DFT-LDA gives a (112̄0)-oriented surface of rhombohedral BaSrF₄ (barium strontium fluoride) (R3̄m) (film thickness 4.3 Å) (remark: doubtful) a calculated energy gap of 6.74 eV. In experiments on bulk ZnSnAs2 (I-42d), the band gap is 0.7 eV. WC predicts that the (110) chalcopyrite zinc tin arsenide surface (I4̄2d) (film thickness 8.3 Å) has a calculated energy gap of 0.46 eV. As measured, GaAs0.5Sb0.5 (alloy, F-43m) has a band gap of 0.81 eV. rSCAN gives Ga2AsSb (P3m1) a calculated energy gap of 0.00 eV. GGA-PBE gives the (010) surface of CaMgF4 (Cmmm) (3.6 Å film) a calculated energy gap of 3.73 eV. HSE predicts that Ge2As2O (Cmc21) has a calculated energy gap of 1.12 eV. HSEsol predicts that the (112̄0) hexagonal-diamond germanium surface (4.0 Å film with H-terminated surfaces) has a calculated energy gap of 3.45 eV. DFT-LDA gives the (010) orthorhombic Ta₃CN₂ surface (Amm2) (film thickness 18.3 Å) a calculated energy gap of 0.00 eV. GGA-PBE gives monoclinic Mg₅ZnO₆ (magnesium zinc oxide) (C2/m) a calculated energy gap of 3.38 eV.